monoclinic ZrO2 [P21/c], C on O's site next to a vacancy of O, charge -2, on the O site with 4 Zr at 2.15 to 2.27 Å, atom: C with 4 Zr at 2.11 to 2.18 Å and 2 O at 2.64 to 2.73 Å, part of the defect / r2SCAN ΔSCF (remark: such values missed their lab check; less sure, as charge may have moved towards the hole) / core-level C 1s binding-energy shift (relative to interstitial C at charge +4): -11.93 eV / final-state (screening) part of the C 1s shift (relative to interstitial C at charge +4): -1.69 eV
t-Hf0.5Zr0.5O2 (101) slab in vacuum (P42/nmc, 6 cation layers), indexed on a 3.6 × 3.6 × 5.2 Å cell, Hf and Zr in alternate planes, bare, doped with 1 Ge for Hf per 45 Å² cell, dopants in the middle layers / PBEsol on r2SCAN+rVV10 geometries (remark: not checked against measurements) / solution energy (taking up rutile GeO2 and giving off monoclinic HfO2): 0.045 eV per Ge / magnitude of the change on doping in the vacuum-level step: 0.03 eV
a-SiO2 (1 OH per 6 Si, Si36O75H6 supercell), one Ar atom, most stable site in a single supercell, center 3.19 Å from the nearest unperturbed host atom, shortest guest–host distance d(Ar–O) = 3.23 Å / rev-vdW-DF2 on r2SCAN+rVV10 geometries (remark: not checked against measurements; the glass is a bond-switching model) / solution energy (from the free gas, negative if bound): -0.17 eV
aqueous cleavage of the Si-H bond of Si(BH3⁻)(SiH3)(OH)-H (a cluster model of silicon with boron) by HF2⁻, direct mechanism with no adduct intermediate, 3 additional explicit waters, etchant concentration 1 mol/L / ωB97M-V/C-PCM//B3LYP-D4 (remark: this method missed its lab check; continuum solvation is poor at so high a charge) / Gibbs energy of the reactant complex relative to the separated reactants (25 °C): 26.2 kJ/mol / Gibbs energy of the transition state relative to the separated reactants (Si-F forms, Si-H breaks and H transfer, 25 °C): 105.1 kJ/mol / Gibbs energy of the product complex relative to the separated reactants (25 °C): -64.3 kJ/mol
glassy W4N, spin-restricted, neighbours counted up to 0.45 Å beyond the summed covalent radii / r2SCAN (remark: a learned potential made the glass) / mean N-W distance: 2.12 Å / mean W-W distance: 2.96 Å
regular Ge-O bond near the interface of GeO2 on Ge(001), 1.4 Å into the amorphous GeO2 from interface 1, total charge 0, reaction: Ge-O + HF → Ge-F + H-O / HISS (remark: one path at one site in one model; may include a change elsewhere in the stack; the reactants have a lower arrangement; not checked against measurements) / energy of the initial state relative to the neutral site alone and HF in the gas: -0.12 eV
low-density amorphous InGaZnO4 (5.53 g/cm³), O atom (bonded to 1 In, 1 Ga and 1 Zn; 3.33 Å from the defect) at an O vacancy holding two H (charge 0; as two H on metals; the missing O was bonded to 1 In, 1 Ga and 1 Zn; nearest metals Zn at 2.6 Å, In at 2.6 Å, Ga at 2.7 Å, Zn at 2.9 Å and Zn at 3.2 Å) / r2SCAN (remark: not checked against measurements; a learned potential made the glass; with the core hole its sign may differ) / initial-state O 1s binding-energy shift (relative to its element's mean in the defect-free film): -0.18 eV / initial-state O 1s binding-energy shift (relative to the same atom without the defect): -0.46 eV
Mo adatom on pseudomorphic 2 ML Cu/Ru(0001) / RPBE (remark: the same calculation in r2SCAN+rVV10 missed its lab check on metal adatoms; the adatom is metastable, as it's lower once it enters or rearranges the surface; functionals disagree on its spin; the added element's arrangement is assumed) / adsorption energy from the free atom (negative if bound): -1.937 eV
(Zn, Zr)-codoped w-AlN with Zn on 8.33% and Zr on 8.33% of cation sites, (0001)-oriented film at +1% biaxial strain, single Al40Zn4Zr4N48 special quasirandom structure / r2SCAN (remark: not checked against measurements) / lattice constant a: 3.200 Å / lattice constant c: 4.984 Å
one added water molecule (whole or as two hydroxyls) in amorphous In-Ga-Zn oxide (In:Ga:Zn = 2:1:1), at a site beside a void where it rests at charge 0 as two hydroxyls, with O bonded to Zn at 2.07 Å, In at 2.16 Å, In at 2.55 Å, and O bonded to Zn at 1.99 Å, In at 2.10 Å / HSE06 (remark: a learned potential made the glass; not checked against measurements, and a related check on crystals missed; one site in one model; includes a lasting rearrangement of the glass) / energy as two hydroxyls less that as the whole molecule: -0.69 eV
coincidence interface of B20 CoSi(001) with O-terminated α-quartz SiO2(0001), 8:7 lattice match, 0° rotation, strains of 2.9% and 1.8% in SiO2 / PBEsol (remark: not checked against measurements; an idealized interface; a lower structure may exist; the partner has distorted; the bare oxygen-rich face may have a lower form; the interface was relaxed in a higher electronic state; its electronic or magnetic state is unsure) / work of cleaving inside the CoSi, leaving its interfacial layer attached: 4.19 J/m²
aqueous cleavage of the Si-O bond of Si(OH)2-O in the ring Si(OH)2O(Si(OH)2O)2 (a cluster model of strained SiO2) by water, associative mechanism, in pure water, 3 extra water molecules treated explicitly / ωB97M-V/SMD//B3LYP-D4 (remark: this method missed its lab check) / Gibbs energy of the reactant complex relative to the separated reactants (25 °C): -5.1 kJ/mol / Gibbs energy of the intermediate relative to the separated reactants (adduct, 25 °C): 73.5 kJ/mol / Gibbs energy of the second transition state relative to the separated reactants (Si-O breaks and H transfer, 25 °C): 81.2 kJ/mol / Gibbs energy of the product complex relative to the separated reactants (25 °C): 6.4 kJ/mol
CH3CCHCCH3 adsorbed on the Co/Si-terminated CoSi2(110) surface / rev-vdW-DF2 / net Bader charge on the adsorbate: -1.50 e / work function change on adsorption (one adsorbate per 1.21 nm²): -0.60 eV / highest harmonic wavenumber of the adsorbate: 2986 cm-1
coherently strained Rh film on bare TaC(100), 1 ML / r2SCAN+rVV10 / work function: 3.90 eV / shortest distance from the first layer to substrate C: 1.92 Å / Bader charge per atom of the first layer: -0.32 e / magnitude of the top layer's Hirshfeld spin moment per atom: 0.00 μB / top layer's d-band centre relative to the Fermi level: -1.78 eV
the transition state of the gas-phase protolysis WF6 + HCl → WClF5 + HF, singlet path / ωB97X-D3(BJ) / H-F distance (forming bond): 1.22 Å / H-F Mayer bond order (forming bond): 0.35
polar orthorhombic Hf0.5Zr0.5O2 (space group 29) with cation-site Gd at 6.25% and compensating O vacancies on 1.56% of the O sublattice, (111)-oriented film at +2% biaxial strain, single Hf15Zr15Gd2O63 special quasirandom structure / r2SCAN+rVV10 / mean Bader charge of Gd: 2.20 e / mean Bader charge of Hf: 2.73 e / mean Bader charge of Zr: 2.69 e / mean Bader charge of O: -1.36 e